Calculated properties

gas-phase dissociative ionization e⁻ + Mo(SiMe3)F5 → MoF5⁺ + SiMe3 + 2 e⁻
functional: PBE0-D3(BJ)//ωB97X-D3(BJ)
remark: not checked against measurements; the neutral has a lower form
0 K thermochemical threshold energy: 11.47 eV

IrBr2 + Cl⁺ + 2e⁻ channel in the electron ionization of gas-phase IrClBr2
functional: B2GP-PLYP-D3(BJ)//ωB97X-D3(BJ)
remark: not checked against measurements
0 K thermochemical threshold energy: 15.50 eV

gas-phase dissociative ionization e⁻ + AlF3(OMe2) → AlF2(OMe2) + F⁺ + 2 e⁻
functional: ωB97M-V//ωB97X-D3(BJ)
remark: not checked against measurements
0 K thermochemical threshold energy: 24.62 eV

the gas-phase dissociative electron attachment e⁻ + Ru(C6H6)(C4H6) → Ru(C6H6)⁻ + 1,3-C4H6, ligand: butadiene
functional: r2SCAN-D4//ωB97X-D3(BJ)
remark: not checked against measurements
0 K thermochemical threshold energy: 2.99 eV

gas-phase ion-pair formation e⁻ + AsH(NMe2) → AsH⁻ + NMe2⁺ + e⁻
functional: ωB97M-V//ωB97X-D3(BJ)
remark: not checked against measurements; a ground state's spin is unsure; the ion is taken intact, though it has a lower isomer
0 K thermochemical threshold energy: 10.12 eV

gas-phase dissociative ionization e⁻ + Co(NH2)(chd) → Co(NH2)⁺ + chd + 2 e⁻, chd: 1,3-cyclohexadiene
functional: r2SCAN-D4//ωB97X-D3(BJ)
remark: not checked against measurements; a ground state's spin is unsure
0 K thermochemical threshold energy: 9.53 eV

gas-phase dissociative ionization e⁻ + ZrEtCl → ZrEt + Cl⁺ + 2 e⁻
functional: ωB97M-V//ωB97X-D3(BJ)
remark: not checked against measurements; a ground state's spin is unsure
0 K thermochemical threshold energy: 18.25 eV

the gas-phase dissociative electron attachment e⁻ + AgCp → Ag⁻ + Cp
functional: PBE0-D3(BJ)//ωB97X-D3(BJ)
remark: not checked against measurements
0 K thermochemical threshold energy: 0.31 eV

loss of Cl⁻ from HfCl3(O2CH) on gas-phase electron attachment to leave neutral HfCl2(O2CH)
functional: B2GP-PLYP-D3(BJ)//ωB97X-D3(BJ)
remark: not checked against measurements
0 K thermochemical threshold energy: 1.73 eV

gas-phase DEA reaction PtOF + e⁻ → PtO⁻ + F
functional: ωB97M-V//ωB97X-D3(BJ)
remark: not checked against measurements; unsure, as CCSD(T) disagrees; a ground state's spin is unsure
0 K thermochemical threshold energy: 1.93 eV

gas-phase dissociative ionization e⁻ + PhCN → C7H4N⁺ (SMILES N#Cc1[c]cccc1) + H + 2 e⁻, parent molecule: benzonitrile
functional: CCSD(T)//ωB97X-D3(BJ)
0 K thermochemical threshold energy: 13.91 eV

gas-phase dissociative electron attachment e⁻ + InH(NMe2)2 → In(NMe2)2⁻ + H
functional: ωB97M-V//ωB97X-D3(BJ)
remark: not checked against measurements
0 K thermochemical threshold energy: 0.97 eV